DFT results

KBaPd6 (P-6m2)
functional: r2SCAN
formation energy from the elements: -0.3 eV/atom

ThCu6Ga6 (Immm, No. 71)
functional: PBEsol
K_0: 125 GPa

austinite calcium zinc arsenate hydroxide
functional: HSE06
calculated smallest direct gap: 4.87 eV

RaCO3 (P21/m)
functional: HSE06
calculated bandgap energy: 6.1 eV

Ni4CuGa3 (Cmmm, No. 65)
functional: r2SCAN
average volume per atom: 12 Å³ per atom

Tl3Sc(AsO4)4 (C2/m, No. 12)
functional: G0W0@r²SCAN
calculated E_g (G0W0): 3.20 eV

Ta4CN3 (P63/mmc, No. 194)
functional: r2SCAN
shear modulus: 230 GPa
elastic modulus: 566 GPa

(211)-oriented In2SnTe surface (I-42d, No. 122)
functional: r²SCAN+rVV10
γ_surf: 0.5 J m-2